DFT results

BaPd3In (Imma); DFT-r2SCAN; Ba 5d partial density of states at the Fermi level per eV per Ba atom: 0.17; Pd 4d partial density of states at the Fermi level per eV per Pd atom: 0.13; In 5s partial density of states at the Fermi level per eV per In atom: 0.036; In 5p partial density of states at the Fermi level per eV per In atom: 0.49
Co5NiPt2 (Pbam); DFT-r2SCAN; Co 3d partial density of states at the Fermi level per eV per Co atom: 0.95; Ni 3d partial density of states at the Fermi level per eV per Ni atom: 0.72; Pt 5d partial density of states at the Fermi level per eV per Pt atom: 0.28
LaMg15 (No. 187); DFT-r2SCAN; La 5d partial density of states at the Fermi level per eV per La atom: 1.58; La 4f partial density of states at the Fermi level per eV per La atom: 0.074
AgInGa4 (No. 12); DFT-r2SCAN; Ag 4d partial density of states at the Fermi level per eV per Ag atom: 0.069; In 5s partial density of states at the Fermi level per eV per In atom: 0.14; In 5p partial density of states at the Fermi level per eV per In atom: 0.28; Ga 4s partial density of states at the Fermi level per eV per Ga atom: 0.11; Ga 4p partial density of states at the Fermi level per eV per Ga atom: 0.29
LaNi3ZnAl (P2/m); DFT-r2SCAN; La 5d partial density of states at the Fermi level per eV per La atom: 0.84; La 4f partial density of states at the Fermi level per eV per La atom: 0.076; Ni 3d partial density of states at the Fermi level per eV per Ni atom: 0.59; Zn 3d partial density of states at the Fermi level per eV per Zn atom: 0.019; Al 3p partial density of states at the Fermi level per eV per Al atom: 0.54
CeSmN2 (R-3m); DFT-r2SCAN; Ce 5d partial density of states at the Fermi level per eV per Ce atom: 0.17; Ce 4f partial density of states at the Fermi level per eV per Ce atom: 1.55; Sm 5d partial density of states at the Fermi level per eV per Sm atom: 0.27; N 2p partial density of states at the Fermi level per eV per N atom: 0.032
Ti5Co (No. 63); DFT-r2SCAN; Ti 3d partial density of states at the Fermi level per eV per Ti atom: 1.03; Co 3d partial density of states at the Fermi level per eV per Co atom: 0.37
SrYSn6 (No. 123); DFT-r2SCAN; Sr 4d partial density of states at the Fermi level per eV per Sr atom: 0.21; Y 4d partial density of states at the Fermi level per eV per Y atom: 0.47; Sn 5s partial density of states at the Fermi level per eV per Sn atom: 0.062; Sn 5p partial density of states at the Fermi level per eV per Sn atom: 0.33
YIr2Al3 (No. 191); DFT-r2SCAN; Y 4d partial density of states at the Fermi level per eV per Y atom: 0.62; Ir 5d partial density of states at the Fermi level per eV per Ir atom: 0.34; Al 3p partial density of states at the Fermi level per eV per Al atom: 0.28
ordered Hf0.5Zr0.5Co2B2 (No. 123); DFT-r2SCAN; Hf 5d partial density of states at the Fermi level per eV per Hf atom: 0.34; Zr 4d partial density of states at the Fermi level per eV per Zr atom: 0.39; Co 3d partial density of states at the Fermi level per eV per Co atom: 0.43; B 2p partial density of states at the Fermi level per eV per B atom: 0.11
Ti2Ir2Cu2GaAl (P-4m2); DFT-r2SCAN; Ti 3d partial density of states at the Fermi level per eV per Ti atom: 1.51; Ir 5d partial density of states at the Fermi level per eV per Ir atom: 0.59; Cu 3d partial density of states at the Fermi level per eV per Cu atom: 0.37; Ga 4s partial density of states at the Fermi level per eV per Ga atom: 0.041; Ga 4p partial density of states at the Fermi level per eV per Ga atom: 0.55; Al 3p partial density of states at the Fermi level per eV per Al atom: 0.56
Ba6Co2ON6 (No. 148); DFT-r2SCAN; Ba 5d partial density of states at the Fermi level per eV per Ba atom: 0.13; Co 3d partial density of states at the Fermi level per eV per Co atom: 0.58; O 2p partial density of states at the Fermi level per eV per O atom: 0.047; N 2p partial density of states at the Fermi level per eV per N atom: 0.38